Computed values

Calculations on WTcIr2 in Cmcm with DFT-r2SCAN yield a mean net atomic charge of W from Bader analysis of 1.10 e, a mean net atomic charge of Tc from Bader analysis of 0.35 e and a mean net atomic charge of Ir from Bader analysis of -0.73 e.